Calculated properties

PBEsol at r2SCAN's lattice predicts that As on Ga's site next to B on Ga's site in zinc-blende GaAs [F-43m] (charge 0, Cs symmetry, local vibrational mode: the 2nd highest of 3) has a harmonic vibrational frequency (64-site supercell, single k-point) of 523 cm^-1.